Computed values

Within PBEsol, Ge1 Li2 in Cmcm is found to have a D_calc of 3.190 g/cm³, an average nearest-neighbor distance ⟨dNN⟩ of 2.643 Å, an a-axis length of 4.503 Å, a cell parameter along the b axis of 8.617 Å, a length of lattice vector c of 4.642 Å and an average distance from the Ge site to its 14 nearest neighbors of 2.871 Å.